DFT results

At the PBEsol on HSE06 geometries level, a sulfur–vacancy defect pair (S_C–Vac_C) in 4H-carborundum (P63mc, #186) (4H polytype, charge +1, spin 1/2, on the hexagonal site of C and the quasi-cubic site of C, about Cs symmetry, nucleus: C with 4 Si at 1.87 to 2.01 Å, 3.46 Å from the atom with the most spin, mean of 2 alike) shows an isotropic ¹³C hyperfine coupling a of 31.8 MHz, an axial ¹³C hyperfine coupling b (A∥ = a + 2b) of 4.50 MHz and a net spin on the atom (in its Voronoi cell) of 0.048 electrons. At the r²SCAN on HSE06 geometries level, substitutional chromium (Cr_C) in cubic diamond (carbon) (charge 0, spin 1, about Td symmetry, nucleus: C with 3 C at 1.50 to 1.51 Å and 1 Cr at 1.78 Å, 1.78 Å from the atom with the most spin, mean of 4 alike) (remark: in a test radical the isotropic part was over 25% off the all-electron value) shows an isotropic ¹³C hyperfine coupling a of -17.1 MHz and an axial ¹³C hyperfine coupling b (A∥ = a + 2b) of -0.11 MHz.